Computed values

We ran r2SCAN on ordered Ba0.25Sr0.75SnO3 (space group #123) and found that its calculated density is 6.533 g/cm³, its average nearest-neighbor distance is 2.202 Å, its lattice parameter a is 4.078 Å, its unit-cell edge length c is 16.31 Å and its average distance from the Sn site to its 6 nearest neighbors is 2.039 Å. We ran SCAN on ordered Cs0.5K0.5CaSb (space group #99) and found that its conduction-band effective mass is 0.63 m_e. We ran HSE06 on Ag2Ga2SeSTe2 (space group C2) (-0.5% biaxial strain in the (001) plane) and found that its average volume per atom is 26.9 Å³ per atom. We ran MS0 on LuSb2O4Cl (space group P4/mmm) (+1.6% biaxial strain in the (100) plane) and found that its theoretical bandgap energy is 1.07 eV. When ordered Cd0.2Zn0.8Te (space group #156) (+2% biaxial strain in the (0001) plane, other dimensions held) is calculated with SG4, the theoretical bandgap energy is 0.76 eV. We ran PBEsol on tricopper arsenide (space group #221) and found that its formation energy per atom is 0.58 eV atom⁻¹. In experiments on Cu3As (phase not stated), the formation enthalpy is -2.8 kcal/mol, or -0.0304 eV/atom (298 K). We ran LDA on BaScCuTe3 (space group #63) and found that its formation energy per atom is -1.18 eV atom⁻¹. We ran r2SCAN on Rb3AuBr2 (space group #71) and found that its average volume per atom is 41.8 Å³ per atom. We ran PBEsol on Cd2SrS3 (space group #71) and found that its formation energy per atom is -1.08 eV atom⁻¹. When ordered Hf0.6Zr0.4S1.2Se0.8 (space group #156) (at 2 GPa) is calculated with HSE06+D3(BJ) (remark: without LO-TO splitting), the maximum zone-center phonon frequency (no LO-TO splitting) is 371 1/cm. When LiZrSe2 (space group #164) is calculated with HSE06, the average volume per atom is 19.9 Å³ per atom. When lead metaniobate (space group #12) is calculated with r2SCAN+rVV10, the formation energy per atom is -2.62 eV atom⁻¹.